decomposition of adsorbed CC(O)O to adsorbed CO2 and adsorbed atomic carbon on the Rh(100) surface / optB88-vdW//rev-vdW-DF2 (remark: the same calculation in rev-vdW-DF2 missed its lab check) / barrier height from the adsorbed reactant to the transition state 0.37 eV
Cl_Cu substitution at the metastable configuration of the coincidence-site-lattice interface between Al-terminated θ-CuAl2(001) and Ta-terminated WC-type TaN(0001), interfacial solute density of one atom per 1.08 nm², 3:15 surface cells in coincidence at 15°, TaN side strained by 0.1% and -3.7% / RPBE (remark: not checked against measurements; an idealized interface, with no sites tried inside the TaN; the clean interface may be only metastable; may depend strongly on the coverage; the solute relaxes over 1 Å off that site) / segregation energy from its most stable form, off the lattice sites beside an empty Cu site, in bulk CuAl2 (negative if bound) (most stable site) -1.78 eV
reactant complex of the gas-phase ligand exchange SiH2I2 + Al(N(CH3)2)3 → SiHI2N(CH3)2 + AlH(N(CH3)2)2, spin multiplicity 1 / r2SCAN-D4//ωB97X-D3(BJ) (remark: not checked against measurements) / ΔH_298 with respect to the isolated reactants -41.1 kJ/mol
monoclinic HfO2 in P21/c, In on Hf's site next to Nb on Hf's site, charge +1, spin 1/2, about C1 symmetry, nucleus: O with 2 Hf at 2.14 to 2.23 Å and 1 In at 2.21 Å, with the most spin / DD-PBE0 on HSE06 geometries / a_iso(¹⁷O) -44.3 MHz / A_dip(¹⁷O) (A∥ = A_iso + 2A_dip) -122 MHz / e²qQ/h for ¹⁷O -13.9 MHz / Voronoi spin population of the atom 0.826 electrons
the aqueous oxidation of the Al-Sb bond of AlCl2(H2O)-SbH2 (a cluster model of AlSb) by H2O2, 3 further explicit waters, etchant at 1 mol/L, multistep oxidation / B3LYP-D4/C-PCM (remark: this method missed its lab check; the metal has fewer neighbors than in many solids, so may react far more easily than its film; the metal may hold too few waters; ωB97M-V's barriers on metals are below measured ones) / Gibbs free energy increase at 25 °C between the two points that define the ωB97M-V barrier 27.4 kJ/mol
reaction IrCp(CO)2* → IrCp(CO)* + CO* on Ir(211) precovered with 7.7 CO per nm², 1.82 nm² of surface per periodic cell / rev-vdW-DF2 / Ir-C separation at the saddle point for the dissociating bond 2.42 Å / imaginary frequency of the transition state (magnitude, rigid slab) 137 cm^-1 / net QTAIM charge on the adsorbate in the transition state -0.10 e / zero-point energy contribution to the forward activation barrier -0.02 eV
clean Ge(100)-p(2×2) with buckled dimers, F atom (bonded to Ge of the surface; F-surface Ge 1.77 Å) of reacted SF4 (split into F2S (on Ge) and 2 × F (on Ge)), adsorbed at a surface density of 0.78 × 10¹⁴ per cm² / r2SCAN ΔSCF on r2SCAN+rVV10 geometries (remark: its lab check passed, but had no case like this; other products may be lower) / F 1s core-level binding energy (CLBE, from the surface's pre-adsorption vacuum level, aligned to one measured peak) 688.50 eV
amorphous In-Ga-Zn oxide (In:Ga:Zn = 2:1:3), In atom (with a share of the trapped electrons; neighbours O at 2.05, 2.18, 2.50 and 2.50 Å; nearest metal In at 2.72 Å; 1.36 Å from the defect) at an O vacancy holding one H (charge -1; as H on metal; the missing O was bonded to 2 In and 2 Zn; nearest metals In at 1.4 Å, In at 2.3 Å, Zn at 2.4 Å, Zn at 3.1 Å and Zn at 3.1 Å) / LAK ΔSCF on r2SCAN geometries (remark: not checked against measurements; a learned potential made the glass; it may ionize in a larger cell; metals trap two of the electrons, and in HSE06 such forms are almost never as stable as charge +1; without the cell's charged background, about 0.2 eV higher per unit of positive charge) / In 3d binding energy relative to the average for indium in the defect-free film -0.58 eV
gaseous VCl3(OSiMe3), name: trichloro(trimethylsiloxo)vanadium / binary-encounter-Bethe (BEB) theory on G0W0 levels//ωB97X-D3(BJ) (remark: not checked against measurements) / maximum total electron-impact ionization cross section 27.6 Å² / electron energy at the peak of the ionisation cross section 73 eV
amorphous InGaZnO4 with an amorphous SiO2 overlayer (model #2), Si atom (bonded to 1 F at 1.57 Å and 3 O at 1.59 to 1.61 Å; bonded to the added F; 3.7 Å into the amorphous SiO2 from the interface) at an O vacancy with added 2 F (charge 0; 5.3 Å into the amorphous SiO2 from the interface) in a stack / r2SCAN ΔSCF on HSE06 geometries (remark: atoms' shifts narrowly missed their lab check; one small model of the interface; the frozen core made Si's shifts 12% too large in test molecules) / silicon 2p binding energy minus its average over the interior of the amorphous SiO2 lacking the defect 0.11 eV
CoCp(CO)2 adsorbed on Co/Si-terminated CoSi(100) precovered with 1.9 (Cp) per nm², 1.56 nm² of surface per periodic cell / r2SCAN+rVV10//rev-vdW-DF2 (remark: the same calculation in rev-vdW-DF2 missed its lab check on clean surfaces; the energy of spin polarization is rev-vdW-DF2's; an adsorbed state may be short-lived; the slab's lower magnetic state isn't used) / binding energy to the surface (negative if bound) -2.32 eV / shift in adsorption energy vs. the clean surface (positive if weaker) 0.17 eV
gas-phase protolysis Al(CH3CH(CH3)O)(CH3)2 + HI → Al(CH3CH(CH3)O)(CH3)I + CH4 / ωB97X-D3(BJ) / entropy change of the reaction at 298 K and 1 bar -21.7 J/(mol K) / ΣZPE(products) − ΣZPE(reactants) 13.6 kJ/mol
dangling bond of Ge3≡Ge• type near the Ge(001)/HfO2 interface, 0.7 Å into the Ge from interface 2, the lower (001) face of Ge against HfO2, total charge 0, reaction: Ge• + HF → Ge-F + H / DFT-r2SCAN (remark: one path at one site in one model; the released atom ends up bonded, not free; not checked against measurements) / initial-state energy relative to the isolated neutral dangling bond and gas-phase HF -0.78 eV / TS energy referenced to the separated reactants, neutral dangling bond and gas-phase HF -0.71 eV
CH3N(CH3)CH2C(CH3)O adsorbed on Al/Ni-terminated NiAl(110) precovered with 6.4 O per nm², 0.94 nm² cell / RPBE//rev-vdW-DF2 (remark: the same calculation in rev-vdW-DF2 missed its lab check on clean surfaces; the surface itself rearranges; the layer rearranges into a higher form than its reference, and a lower one may exist; the search may have missed a lower arrangement of the layer) / binding energy to the surface (negative if bound) -0.11 eV / shift in adsorption energy vs. the clean surface (positive if weaker) -0.29 eV
a single S adatom on Pt(100) / DFT-PBEsol (remark: the same calculation in r2SCAN+rVV10 missed its lab check on barriers) / ΔE_hop, easy direction 1.024 eV
amorphous Ga-Zn oxide (Ga:Zn = 1:2), O atom (neighbours Ga at 1.85 Å (which has 4 O), Ga at 1.91 Å (3 O), Zn at 1.94 Å (4 O); 3.21 Å from the defect) at an O vacancy (charge 0; the missing O was bonded to 3 Ga; nearest metals Ga at 1.4 Å, Ga at 1.7 Å, Ga at 2.4 Å, Zn at 3.4 Å and Zn at 3.7 Å), 1 eV broadening, energy scale calibrated to ZnO's measured peak / r2SCAN with half a core hole (remark: not checked against measurements; a learned potential made the glass; includes a lasting rearrangement of the glass) / peak photoabsorption cross section in the single-peaked O K-edge spectrum 1.20 Mb